## fully strained Si0.5Ge0.5 epilayer on (001)-oriented silicon, Ge atom (bonded to 3 Si at 2.37 to 2.40 Å and 1 Ge at 2.44 Å; 3.9 Å from the defect's centre; 4.9 Å into the Si0.5Ge0.5 from the interface) at a Ge vacancy (charge 0; 2.1 Å into the Si0.5Ge0.5 from the interface) in a stack
hybrid DFT (HSE06) results
remark: one small model of the interface
intrinsic-atomic-orbital (IAO) charge of Ge (ground state): -0.07 e